DFT-PBE predicts that orthorhombic FeMn3NiPd3 (Imm2) (uniaxial strain ∥ [100]: +3%, transverse dimensions constant) (remark: not the ground state) has an electronic density of states near the Fermi level (within about 0.2 eV) of 0.772 states/eV per atom, a spin polarization near the Fermi level of -63.67 % and a largest local magnetic moment (spin contribution) of 3.798 Bohr magnetons. PW91 predicts that tetragonal bismuth antimonate (BiSbO4) (P-4m2) (remark: doubtful) has an electronic density of states near the Fermi level (within about 0.2 eV) of 0.214 states/eV per atom. DFT-PBE gives tetragonal Bi2MgSZn3 (P4/mmm) an electronic density of states near the Fermi level (within about 0.2 eV) of 0.401 states/eV per atom. LAK predicts that hexagonal Ni2In (P63/mmc) (remark: doubtful) has an electronic density of states near the Fermi level (within about 0.2 eV) of 0.609 states/eV per atom. DFT-PBEsol gives B2 ScAl (Pm-3m) (+3% biaxial strain in the (111) plane) an electronic density of states near the Fermi level (within about 0.2 eV) of 0.450 states/eV per atom, an avg. Fermi velocity vF of 4.488 10⁵ m/s, an energy difference ΔE with respect to the unstrained lattice of 21.11 meV/atom and an average in-plane normal stress (+ tensile, − compressive) of 5.702 GPa. DFT-PBE gives Ba2AsVO6 (P4/mmm) (remark: doubtful) an electronic density of states near the Fermi level (within about 0.2 eV) of 0.185 states/eV per atom and a spin polarization near the Fermi level of 17.69 %. DFT (LDA) predicts that rhombohedral C4GePb5 (R3m) has an electronic density of states near the Fermi level (within about 0.2 eV) of 0.201 states/eV per atom. optB86b-vdW predicts that hexagonal Au3Cu3Sn2 (P-6m2) has an electronic density of states near the Fermi level (within about 0.2 eV) of 0.267 states/eV per atom.